Calculated properties

C10H8BCl2N2 in P-1, No. 2 was studied in r2SCAN+rVV10 shifted to the HSE06 gap, where its optical absorption edge at 10 μm⁻¹ (direct transitions only) equals 0.53 eV and its coefficient of direct absorption for 589 nm light equals 2.4 per μm. LaFeAl3 in Pm-3m, No. 221 was studied in r2SCAN (remark: The state that began with all its spins parallel has lost its moments, and lies 38 meV per spin above this order in r2SCAN, which is far less than parallel spins do in the model. So its spins don't follow the model, and none of these values can be relied on), where its Weiss temperature equals -48 K. Within r2SCAN+rVV10 with HSE06 band edges, P6422 TaSi2(10-10) on F-43m InSb(110) (remark: this method failed a lab check: a barrier's change between two metals on one substrate) is found to have a Schottky barrier to the conduction band of -0.24 eV and a Schottky barrier to the valence band of 0.30 eV. Within r2SCAN, a-Sc0.9Hf0.1O1.55 on a Si substrate (remark: a learned potential made the glass; this method failed its lab check) is found to have a dielectric layer mass density of 4.372 g/cm^3 and an optical permittivity of the dielectric of 4.214. La2PdAu in P2_1/m, No. 11 was studied in r2SCAN, where its zz component of the Au electric-field-gradient tensor in its principal axis system equals 17.7 ×10²¹ V/m² and its EFG asymmetry parameter η at the Au site equals 0.06. Sr4TeS3 in R-3m was studied in r2SCAN+rVV10 and r2SCAN, where its polaron-renormalized hole effective mass equals 2.4 m0. the BiTeBr/ZrS2 vdW heterojunction was studied in r2SCAN+rVV10 with HSE06 band edges (remark: this method failed a lab check: barrier for holes), where its valence band lineup (ZrS2 measured from BiTeBr) equals -0.084 eV. a Sn/InAlP2(001) stack was studied in r2SCAN, where its areal energy density of the interface equals 0.44 J/m².